Simulation summary

NbWS4 [P2/m] | r2SCAN+D3(BJ) (remark: doubtful: the cell and its end members may not have kept one structure) | energy of mixing from NbS2 and WS2 in the P-3m1 structure 1.070 meV/atom